Calculated properties

sX-LDA predicts that BCuSSe [Cc] (+1.6% (100) biaxial strain, out-of-plane dimension fixed) has an onset of strong absorption (10 per μm) of 3.557 eV, a reflectance at 589 nm of 24.15 %, a refractive index at 589 nm of 2.932, an extinction coefficient at 589 nm of 0.000, a refractive index at 193 nm of 2.318 and an extinction coefficient at 193 nm of 1.153. evGW0@r2SCAN predicts that Au2HgSiS3Se [Cm] has a computed smallest direct gap of 1.385 eV and a median energy of the optical transitions of 5.656 eV. DFT-PBEsol gives IrRu4Ag3 [P3m1] a formation energy of 0.10 eV per atom. N12 gives BeGeNa2P2 [P3m1] a bulk modulus of 47 GPa. hybrid DFT (HSE06) gives Na2SiS3 [C2/m] a formation energy of -1.07 eV per atom. hybrid DFT (HSE06) gives GeSe3Sn3Te [Immm] (remark: doubtful: it includes the strain energy of another functional's geometry) an energy relative to the Amm2 order of 12.95 meV/atom. EAM (force field) gives Au2Cu3 [I4/mmm] a volume of 13.9 Å³ per atom. DFT-PBEsol gives In2N5Sc3 [Immm] ((100)-plane biaxial strain: +1.5%) (remark: doubtful) a mean electronic relative permittivity of 10.10 and a long-wavelength refractive index (mean over directions) of 3.179. DFT-PBEsol predicts that Ba2LuO6W [P4/mmm] (+2% strain along [100], no Poisson relaxation) has a density of states within about 0.2 eV of the Fermi level of 0.277 states/eV per atom, an energy relative to the unstrained cell of 4.523 meV/atom and a uniaxial stress, positive in tension of 5.291 GPa. GLLB-SC predicts that ε-In2S3 (+5.4% shear, axes [11-20] and [1-100]) has an electron effective mass of 0.12 electron masses. DFT (r2SCAN) predicts that Ca2MgNi4Al3 [P-4m2] (-0.8% uniaxial strain along [001]) has a lattice constant a of 4.239 Å, a lattice constant c of 9.559 Å, a density of 4.062 g/cm³, a mean distance to the nearest neighbour of 2.546 Å, a shortest distance from Ni to its first shell of neighbours of 2.378 Å and a longest distance from Ni to its first shell of neighbours of 2.493 Å. DFT (r2SCAN) predicts that OsS4W3 [P-1] has a formation energy of -0.24 eV per atom.